Simulation summary

HgBe$_3$Te$_4$ in Pmn2$_1$ | HSE06 hybrid DFT | calculated band gap: 1.86 eV
Rb$_5$Ce$_2$GdS$_8$ in Cm | HSE06 hybrid DFT | calculated band gap: 2.17 eV